DFT results

Calculations on tetragonal Ag2Cu5 (I4/mmm) with hybrid DFT (HSE06) yield a DOS within ~0.2 eV of E_F of 0.236 states/eV per atom.
With DFT (r2SCAN), we obtain for monoclinic Ni3In4 (C2/m) a DOS within ~0.2 eV of E_F of 0.523 states/eV per atom.
Calculations on a (100)-oriented tetragonal La3Pd2Si2N3 surface (I4/mmm) (5.8 Å thick film) with DFT (r2SCAN) yield a DOS within ~0.2 eV of E_F of 0.393 states/eV per atom.
Calculations on orthorhombic SrLaCo (Cmcm) with hybrid DFT (HSE06) yield a DOS within ~0.2 eV of E_F of 0.501 states/eV per atom.
Calculations on a (110)-oriented monoclinic Ta3Mo8 surface (C2/m) (8.3 Å thick film) with hybrid DFT (HSE06) yield a DOS within ~0.2 eV of E_F of 0.550 states/eV per atom.
With DFT (r2SCAN), we obtain for a film, in (10-10) orientation, of Sc3Ir2In3 (approximately 13 Å thick, indexed in the unit cell of the ordered structure) a DOS within ~0.2 eV of E_F of 0.614 states/eV per atom.
With HSE12s, we obtain for a (110)-oriented tetragonal Pd4AuZn5 surface (P4/mmm) (8.1 Å thick film) (remark: doubtful) a DOS within ~0.2 eV of E_F of 0.344 states/eV per atom.
Calculations on hexagonal Ca3NiAl3Si2 (P-62m) with DFT (r2SCAN) (remark: doubtful) yield a DOS within ~0.2 eV of E_F of 0.432 states/eV per atom.
With DFT (r2SCAN), we obtain for a (100)-oriented orthorhombic Ni2AgSn surface (Ama2) (4.4 Å thick film) a DOS within ~0.2 eV of E_F of 0.693 states/eV per atom.
Calculations on a (010) film of Pt5Ni (about 12 Å thick) with optB86b-vdW yield a DOS within ~0.2 eV of E_F of 1.651 states/eV per atom, a DOS spin polarization near E_F of -31.98 % and a maximum local spin moment of 0.722 μB.
Calculations on a film, in (11-20) orientation, of PdAuSnSb (thickness t ≈ 8 Å) with DFT (r2SCAN) yield a DOS within ~0.2 eV of E_F of 0.416 states/eV per atom.
With DFT (r2SCAN), we obtain for a (110)-oriented tetragonal CrCo5Al4 surface (P4/mmm) (8.0 Å thick film) a DOS within ~0.2 eV of E_F of 0.543 states/eV per atom, a DOS spin polarization near E_F of 14.55 % and a maximum local spin moment of 2.444 μB.
Calculations on a (100)-oriented tetragonal BaPtPdIn2 surface (P4/nmm) (9.5 Å thick film) with MS0 (remark: doubtful: the cells may differ in a second way, such as a distortion that only some of them made, so their differences needn't come from the stated change) yield a DOS within ~0.2 eV of E_F of 0.517 states/eV per atom.
With r2SCAN+SOC, we obtain for a (001)-oriented tetragonal InAl8 surface (I4/mmm) (8.0 Å thick film) (remark: doubtful) a DOS within ~0.2 eV of E_F of 0.460 states/eV per atom.
With DFT (PBEsol), we obtain for a (10-10)-oriented trigonal Hf2N surface (P-3m1) (13.9 Å thick film) a DOS within ~0.2 eV of E_F of 0.948 states/eV per atom.
Calculations on a (100)-oriented tetragonal ScZr2Zn5 surface (I4/mmm) (11.1 Å thick film) with DFT (r2SCAN) yield a DOS within ~0.2 eV of E_F of 0.692 states/eV per atom.
Calculations on tetragonal TiCuSb (I4/mmm) with WC yield a DOS within ~0.2 eV of E_F of 0.581 states/eV per atom.
Calculations on a (010)-oriented orthorhombic HfNb2B4 surface (Immm) (8.3 Å thick film) with hybrid DFT (HSE06) yield a DOS within ~0.2 eV of E_F of 0.413 states/eV per atom.
With r2SCAN+SOC, we obtain for a (110)-oriented cubic RhInBi surface (F-43m) (20.5 Å thick film) a DOS within ~0.2 eV of E_F of 0.475 states/eV per atom.
With DFT (r2SCAN), we obtain for a film, in (11-20) orientation, of RbTeF6 (approximately 8 Å thick, indexed in the ordered unit cell, with Br on the outermost F sites) a DOS within ~0.2 eV of E_F of 0.128 states/eV per atom.
With r2SCAN+SOC, we obtain for a (110)-oriented tetragonal ordered Mg0.75Zn0.25Au surface (P4/mmm) (4.6 Å thick film) a DOS within ~0.2 eV of E_F of 0.378 states/eV per atom.
With HSE12, we obtain for a (110)-oriented tetragonal HfAu5Zn4 surface (P4/mmm) (8.8 Å thick film) a DOS within ~0.2 eV of E_F of 0.301 states/eV per atom.
With HSE12, we obtain for a (10-11)-oriented rhombohedral Co2Al3 surface (R-3m) (7.1 Å thick film) a DOS within ~0.2 eV of E_F of 0.232 states/eV per atom, a DOS spin polarization near E_F of 15.58 % and a maximum local spin moment of 1.901 μB.
Calculations on a (110)-oriented cubic ZrRhCuIn surface (F-43m) (4.5 Å thick film) with r2SCAN+D3(BJ) yield a DOS within ~0.2 eV of E_F of 1.143 states/eV per atom.
With DFT (LDA), we obtain for a (100)-oriented rutile-type IrO2 surface (11.2 Å thick film) a DOS within ~0.2 eV of E_F of 0.782 states/eV per atom.
With hybrid DFT (HSE06), we obtain for rhombohedral BaMgCu2 (R-3m) a DOS within ~0.2 eV of E_F of 0.495 states/eV per atom and a Fermi velocity averaged over the Fermi surface of 6.240 10⁵ m/s.
Calculations on a (001)-oriented tetragonal RhSn4 surface (I41/acd) (17.4 Å thick film) with hybrid DFT (HSE06) (remark: doubtful) yield a DOS within ~0.2 eV of E_F of 0.217 states/eV per atom.
Calculations on a (101)-oriented tetragonal ordered TiIn0.8Al0.2 surface (P4/mmm) (5.8 Å thick film) with DFT (r2SCAN) yield a DOS within ~0.2 eV of E_F of 1.459 states/eV per atom.
With DFT (r2SCAN), we obtain for rhombohedral SrTiSb2 (R-3m) a DOS within ~0.2 eV of E_F of 0.310 states/eV per atom and a Fermi velocity averaged over the Fermi surface of 4.300 10⁵ m/s.
Calculations on a (101)-oriented tetragonal Cu2SiSe4 surface (I-42m) (18.9 Å thick film) with vdW-DF3-opt1 yield a DOS within ~0.2 eV of E_F of 0.747 states/eV per atom.
With SCAN+rVV10, we obtain for orthorhombic TaNb2 (Cmmm) a DOS within ~0.2 eV of E_F of 1.429 states/eV per atom.
With DFT (PBEsol), we obtain for a film, in (10-10) orientation, of Nb2Co3Sn (approximately 9 Å thick, indexed in the unit cell of the ordered structure) a DOS within ~0.2 eV of E_F of 1.302 states/eV per atom.